Computed values

Tl₂CuCl₂Br₂ [I4/mmm] was studied in LDA+U, where its computed bandgap energy equals 0.00 eV. In experiments on Ni (fcc, Fm-3m), the ordered moment is 0.6 μB (for Ni, 0 K, neutron diffraction). hexagonal close-packed Ni was studied in EV93, where its net spin magnetic moment per cell equals 23.61 Bohr magnetons and its maximum atom-resolved spin moment equals 0.671 Bohr magnetons. Pb₃Sn₂SeTe₄ [I4/mmm] was studied in DFT-HSE06, where its formation energy equals -0.40 eV/atom. Within DFT-PBEsol, the (110) surface of Mn8Co [I4/mmm] (10.4 Å film) (remark: doubtful) is found to have a computed bandgap energy of 0.00 eV. A thin (0001)-oriented layer of NbNi₃ (thickness ~13 Å, V replacing the outermost Nb atoms) was studied in DFT-r2SCAN, where its density of states N(E) averaged over approximately E_F ± 0.2 eV equals 0.595 states/eV per atom, its spin polarization near E_F equals 37.93 % and its maximum atom-resolved spin moment equals 1.676 Bohr magnetons. Within r2SCAN+SOC, the neutral B interstitial in Zr₄Zn₃Al [P4/mmm] (32 atoms per supercell, pure elements as reference) (remark: doubtful: it includes the strain energy of another functional's geometry) is found to have an E_f of 0.05 eV. Within DFT-r2SCAN, the (010) surface of double perovskite Sr₂ScNbO₆ [P2₁/c] (d_slab = 8.5 Å) is found to have an E_surf of 1.33 J m-2. Within HSE03, the (001) surface of TiTaB₃ [Cmcm] (d_slab = 7.7 Å) is found to have a computed bandgap energy of 0.00 eV.